According to HISS, B on Si's site with added H near the interface of SiO2 on Si0.75Ge0.25(001) strained to Si (3.5 Å into the Si0.75Ge0.25 from interface 1) (remark: one site in one model; shallow levels aren't counted) has a q (E_VBM ≤ E_F ≤ E_CBM, Si0.75Ge0.25) of 0.00 e.